compound, symmetry, case, functional, calculated electronic band gap [eV]
Ag3In3SnSb, Pmm2, -1.2% uniaxial strain along [010], DFT-PBEsol, 0.00